Computed values

r2SCAN meta-GGA predicts that interstitial N in Gd2W4O15 (space group P21/c) has a change of the cell's net moment with one N atom added of 1 μB. r2SCAN meta-GGA gives cubic palladium (space group Fm-3m) a mean energy of a set of vacancies of 1.24 eV. vdW-DF3-opt2 predicts that 1T-Ta2CS2 (space group P-3m1) has a net moment of 0.00 μB/atom. r2SCAN meta-GGA gives tetragonal Ti4NiSi (titanium nickel silicide) (space group P4/mcc) a largest atomic moment of 0.46 μB, a magnetisation of 0.00 T, a size of the spin polarisation at Fermi level of 0.00 % and a lead of parallel spins over the best other order of -9 meV per magnetic atom.